DFT results

compound & system & theory & remark & dissociation energy at 0 K [eV] \\
\hline
gas-phase dissociation As(CF3)2⁺ (rearranged) → As(CF3)⁺ (rearranged) + CF3 & - & ωB97M-V//ωB97X-D3(BJ) & not checked against measurements & 2.15 \\
gas-phase dissociation SiMe2(OH)⁺ → SiMe2⁺ + OH & - & ωB97M-V//ωB97X-D3(BJ) & not checked against measurements & 5.90 \\
the gas-phase dissociation SiOFBr⁺ → SiFBr + O⁺ & - & ωB97M-V//ωB97X-D3(BJ) & not checked against measurements & 8.21 \\
the gas-phase dissociation AlCpH⁺ → AlH + Cp⁺ & - & ωB97M-V//ωB97X-D3(BJ) & not checked against measurements & 5.10 \\
the gas-phase dissociation HOF⁻ (in loosely held pieces) → OF⁻ + H & - & ωB97M-V//ωB97X-D3(BJ) & not checked against measurements & 4.71 \\
gas-phase dissociation MoCpCl(CO)⁺ → MoCp(CO)⁺ + Cl & - & ωB97M-V//ωB97X-D3(BJ) & not checked against measurements; a ground state's spin is unsure & 3.99 \\
gas-phase dissociation MoMeF4⁺ → MoF4 + CH3⁺ & - & ωB97M-V//ωB97X-D3(BJ) & not checked against measurements; a ground state's spin is unsure & 2.16 \\
gas-phase dissociation Hdmae⁺ → (CH3)2NCHCH2OH + H⁺ & parent molecule: 2-dimethylaminoethanol & ωB97M-V//ωB97X-D3(BJ) & not checked against measurements & 9.71 \\
gas-phase dissociation SeMeCl⁻ → SeMe⁻ + Cl & - & ωB97M-V//ωB97X-D3(BJ) & not checked against measurements & 2.39 \\
gas-phase dissociation TiCl3(NMe2)⁺ → TiCl3⁺ + NMe2 & - & ωB97M-V//ωB97X-D3(BJ) & not checked against measurements & 3.33 \\
gas-phase reaction La(SiH$_3$)Cl$_2$⁻ → La(SiH$_3$)Cl⁻ + Cl & - & ωB97M-V//ωB97X-D3(BJ) & not checked against measurements & 5.56 \\
gas-phase dissociation Y(MeCp)⁻ → Y + MeCp⁻ & - & ωB97M-V//ωB97X-D3(BJ) & not checked against measurements; an atom's spin-orbit lowering may be too small & 2.67 \\
fragmentation pathway [Si$_2$Br$_6$]⁺ → SiBr$_3$SiBr$_2$ + [Br]⁺ (gas phase) & parent molecule: hexabromodisilane & ωB97M-V//ωB97X-D3(BJ) & not checked against measurements & 6.08 \\
gas-phase dissociation InMe2(PH3)⁻ (in loosely held pieces) → InMe(PH3)⁻ + CH3 & - & ωB97M-V//ωB97X-D3(BJ) & not checked against measurements & 2.32 \\
the gas-phase dissociation Co(CO)(NO)(OH2)⁺ → Co(CO)(NO) + H2O⁺ & - & ωB97M-V//ωB97X-D3(BJ) & not checked against measurements; spin-contaminated & 6.65 \\
gas-phase reaction Al(NH$_2$)$_2$⁻ → Al(NH$_2$) + NH$_2$⁻ & - & ωB97M-V//ωB97X-D3(BJ) & not checked against measurements & 2.91 \\
gas-phase dissociation AlH2(NHMe)⁺ → AlH2 + NHMe⁺ (rearranged) & - & ωB97M-V//ωB97X-D3(BJ) & not checked against measurements & 1.69 \\
gas-phase dissociation AlMe2(NMe2)⁺ → AlMe(NMe2)⁺ + CH3 & - & ωB97M-V//ωB97X-D3(BJ) & not checked against measurements & 2.10 \\
gas-phase reaction Si(O)H(OH)⁻ → Si(O)H⁻ + OH & - & ωB97M-V//ωB97X-D3(BJ) & not checked against measurements & 3.85 \\
the gas-phase dissociation GaMe(iPr)⁺ → Ga(iPr) + CH3⁺ & - & ωB97M-V//ωB97X-D3(BJ) & not checked against measurements & 5.40 \\
gas-phase dissociation TaCl3(OtBu)⁻ → TaCl2(OtBu)⁻ + Cl & - & ωB97M-V//ωB97X-D3(BJ) & not checked against measurements; spin-contaminated & 5.08 \\
gas-phase dissociation CuCl(PMe3)⁻ → Cu(PMe3)⁻ (as loosely held pieces) + Cl & - & ωB97M-V//ωB97X-D3(BJ) & not checked against measurements; the ion is at best metastable; a dipole-bound anion wouldn't show in this basis & 4.05 \\
splitting of FeCl(CO)$_4$⁺ in vacuum into neutral FeCl(CO)$_3$ and the CO cation & - & ωB97M-V//ωB97X-D3(BJ) & not checked against measurements; far from the other functionals; a ground state's spin is unsure & 7.15 \\
gas-phase dissociation W(vinyl)Cl5⁻ → WCl5 + C2H3⁻ & - & ωB97M-V//ωB97X-D3(BJ) & not checked against measurements; far from the other functionals & 4.62 \\
splitting of Sb(OH)$_3$⁺ in vacuum into neutral Sb(OH)$_2$ and the OH cation & - & ωB97M-V//ωB97X-D3(BJ) & not checked against measurements & 7.00 \\
fragmentation pathway [MoO$_2$I$_2$]⁺ → MoOI$_2$ + [O]⁺ (gas phase) & - & ωB97M-V//ωB97X-D3(BJ) & not checked against measurements & 9.58 \\
the gas-phase dissociation Si(CF3)Cl3⁺ → Si(CF3)Cl2 + Cl⁺ & - & ωB97M-V//ωB97X-D3(BJ) & not checked against measurements & 6.95 \\
the gas-phase dissociation RuHCl2⁺ → RuCl2⁺ + H & - & ωB97M-V//ωB97X-D3(BJ) & not checked against measurements & 2.26 \\
the gas-phase dissociation TeH(OMe)⁺ → TeH⁺ + OCH3 & - & ωB97M-V//ωB97X-D3(BJ) & not checked against measurements & 2.65 \\
the gas-phase dissociation V(OMe)3⁻ → V(OMe)2⁻ + OCH3 & - & ωB97M-V//ωB97X-D3(BJ) & not checked against measurements & 3.76 \\
the gas-phase dissociation Ta(NtBu)(NEt2)⁻ → Ta(NEt2) + NtBu⁻ & - & ωB97M-V//ωB97X-D3(BJ) & not checked against measurements & 6.24 \\
gas-phase dissociation C2HF5⁻ (much stretched) → CF3⁻ + CHF2 & parent molecule: pentafluoroethane & ωB97M-V//ωB97X-D3(BJ) & not checked against measurements; the ion is at best metastable & 1.47 \\